First-principles data

LAK on r²SCAN geometries predicts that an O atom (bonded to 2 In and 1 Ga; 3.71 Å from the defect) at an O vacancy holding one H (charge +1; as H on metal; the missing O was bonded to 2 In and 2 Zn; nearest metals In at 2.2 Å, Zn at 2.3 Å, Zn at 3.2 Å, In at 3.3 Å and Ga at 3.5 Å) in amorphous InGaZnO4 with a low mass density of 5.24 g cm⁻³ (remark: such values missed their lab check; a learned potential made the glass; includes a lasting rearrangement of the glass) has a quadrupole coupling C_Q of ¹⁷O of 4.68 MHz.

ωB97M-V//ωB97X-D3(BJ) gives the gas-phase dissociative electron attachment e⁻ + CH2SiMe3 → SiMe3 + CH2⁻ (parent molecule: trimethylsilylmethyl radical) (remark: not checked against measurements) a thermochemical threshold energy at 0 K of 3.78 eV.

B3LYP-D4/C-PCM with no outer waters gives the [Al(NO2)(H2O)5]2+ cation in aqueous media (octahedral, singlet, ligand bound by 1 O; ligand, in any protonation state: nitrite) a bond length from Al to the ligand's O of 1.876 Å, a shortest bond length from Al to water of 1.900 Å and a longest bond length from Al to water of 1.927 Å.

r²SCAN+rVV10//rev-vdW-DF2 gives the reaction Mo(CH2CHCH2)Cp(CO)2(g) + 5 NH3(g) → Mo(s) + CH2CCH2(g) + 5 HCN(g) + 2 CO(g) + 8 H2(g) (remark: this method missed its lab check, putting depositions too far uphill) an electronic reaction energy of 15.16 eV, a reaction free energy with each gas at 1 bar (200 °C) of 6.43 eV, a reaction free energy with each gas at 1 bar (300 °C) of 5.04 eV and a reaction free energy with each gas at 1 bar (400 °C) of 3.63 eV.

RPBE//r²SCAN+rVV10 gives the etch step (*O)3Si(CH3) + HF(g) + HF(g) → (*O)2SiF(CH3) + *OH + HF(g) (HF breaking the Si-O back bond, with a second HF as the proton's relay) on amorphous SiO2 with 4.1 Si-CH3 per nm² (at the Si that starts bonded to O at 1.62, O at 1.64, O at 1.67 and C at 1.85 Å, whose 1.62 Å bond breaks, 1.45 nm² cell) (remark: r2SCAN+rVV10 missed its lab check on barriers; may include the release of crowding strain; one patch of a glass that a learned potential made; one site of one small amorphous model) an activation barrier (from the adsorbed state) of 1.01 eV, a transition-state energy (relative to the separated reactants) of 0.60 eV and a reverse barrier (from the adsorbed products) of 0.79 eV.

ωB97M-V//ωB97X-D3(BJ) gives gaseous MoCl5(NCO) (name: pentachloro(isocyanato)molybdenum) (remark: not checked against measurements; far from the other functionals) an adiabatic ionization energy (the cation is rearranged) of 8.74 eV, a vertical electron affinity of 4.79 eV, an adiabatic electron affinity of 5.10 eV and an anion vertical detachment energy of 5.22 eV.

DD-r²SCAN predicts that Hf-site Mg in monoclinic hafnium oxide (M_tot = 1 μ_B at q = +1, M_tot = 0 μ_B at q = 0) (remark: the same atoms are lower as another defect; from an extrapolated curve; such values missed their lab check) has a relaxation energy (charge +1, from the geometry of charge 0) of 1.24 eV and a Huang Rhys factor (charge +1, from the geometry of charge 0) of 33.

r²SCAN on r²SCAN+rVV10 geometries predicts that a free-standing (101) slab of tetragonal (P42/nmc) ZrO2 with 6 cation layers (indexed on a 3.6 × 3.6 × 5.2 Å cell, 1×2 cell, bare, doped with 2 Y for Zr and 1 O vacancy per 91 Å² cell, dopants in the second cation layer) (remark: not checked against measurements) has a solution energy (taking up bixbyite Y2O3 and giving off monoclinic ZrO2) of -0.565 eV per Y and a change on doping in the vacuum-level step (face near the dopants minus far face) of -0.54 eV.

r²SCAN+rVV10 gives a single Mo adatom on fcc Co(111) (remark: this method missed its lab check on metal adatoms) an adsorption energy from the free atom (negative if bound) of -3.590 eV.

ωB97M-V//ωB97X-D3(BJ) gives the gas-phase dissociation Zr(NH2)3(NMe2) → Zr(NH2)3 + NMe2 (remark: not checked against measurements) a bond dissociation energy at 0 K of 3.73 eV.

PBEsol ΔSCF on r²SCAN+rVV10 geometries gives an F atom (bonded to N; one of 3 alike) of intact adsorbed NF3 on clean Ru(0001) (at a coverage of 0.99/nm²) (remark: its lab check passed, but had no case like this; at best metastable, as a reacted form is lower) a core-level F 1s binding energy (from the Fermi level, calibrated to one measured line) of 685.46 eV.

optB88-vdW//r²SCAN+rVV10 predicts that TiCl4 adsorbed on a full inhibitor layer of aniline (bound by aniline → C6H6N* + ½ H2; 4.5 per nm²) on bare TiN(100) (1.78 nm² cell) (remark: not checked against measurements; its electronic state is in doubt; the adsorbed precursor has a lower state, perhaps behind a barrier) has a molecular adsorption energy (negative if bound) of -0.53 eV.

PBE0-D3(BJ)//ωB97X-D3(BJ) predicts that gaseous TiF3(OH) (name: trifluoro(hydroxo)titanium) (remark: not checked against measurements) has a vertical ionization energy of 12.95 eV, an adiabatic ionization energy of 11.98 eV, a vertical electron affinity of 0.39 eV, an adiabatic electron affinity of 1.18 eV and an anion vertical detachment energy of 2.17 eV.

scalar-relativistic PBE0 predicts that a two-atom system of uncharged Mg and Cu in free space (lowest-energy state found, with respect to the isolated atoms) (remark: not checked against measurements) has an interaction energy (0.15 Å apart) of 11618.4 eV, an interaction energy (0.2 Å apart) of 6659.4 eV, an interaction energy (0.25 Å apart) of 4251.9 eV, an interaction energy (0.3 Å apart) of 2782.4 eV, an interaction energy (0.35 Å apart) of 1874.8 eV and an interaction energy (0.4 Å apart) of 1306.8 eV.

PBEsol ΔSCF on r²SCAN+rVV10 geometries predicts that a Hf atom (in Cl3Hf; bonded to 3 Cl, and to 2 F and O of the surface) of reacted HfCl4 (split into Cl3Hf (on F and O) and Cl (on Al)) on amorphous Al2O3 with a surface fluorine density of 7.2 nm⁻² (at a coverage of 0.90/nm²) (remark: not checked against measurements; one small patch, and a learned potential made the glass; the surface is metastable, as it has a lower form; other products may be lower; less sure for a transition metal in a compound) has a core-level Hf 4f7/2 binding-energy shift (relative to Hf bonded to 4 Cl in gaseous HfCl4) of -0.37 eV.

HSE predicts that C-site Cl in 4H-silicon carbide (2b site, CN = 4 (Si), d_avg = 1.88 Å) has an emission width at 300 K (hole capture at charge +2) of 0.45 eV.